First-principles data

MoAgAsS (P63mc) / r2SCAN meta-GGA / formation enthalpy -0.41 eV per atom
Fe2W2O9 (P21/m) / r2SCAN meta-GGA / formation enthalpy -1.95 eV per atom
Co2V2O7 (Fdd2) / r2SCAN+U / D_calc 3.87 g/cm3 / energy above the lowest-energy combination of other phases 21 meV atom⁻¹
beta-MnO2 (P42/mnm) / HSE06 hybrid DFT / HSE06-calculated average altermagnetic (AM) splitting of opposite-spin bands 0.094 eV
(001)-oriented La5Ta2O12 surface (C2/m) / r2SCAN meta-GGA (remark: may be polar) / surface energy γ 0.93 J m⁻²
VCuSi (Pnma) / r2SCAN meta-GGA / formation enthalpy -0.32 eV per atom
Ni2Pd3Cu (P4mm) / PBEsol+DMFT at 600 K with a fixed double counting, paramagnetic / gap in the paramagnetic DMFT spectral function 0.0 eV / DMFT mass enhancement 2.00 / Sommerfeld constant per formula unit calculated within DMFT 67.1 mJ/(mol K²) / max. local √⟨m_z²⟩ (DMFT) 1.07 μ_B / DMFT long-time local moment along one axis in the paramagnetic state, maximum over sites 0.51 μ_B
Fe4Pt2CuGa (I4/mmm) / r2SCAN meta-GGA / D_calc 11.81 g/cm3 / energy above the lowest-energy combination of other phases 46 meV atom⁻¹ / atomisation energy per atom 4.84 eV per atom / total density of states (TDOS) at E_F 0.45 per eV per atom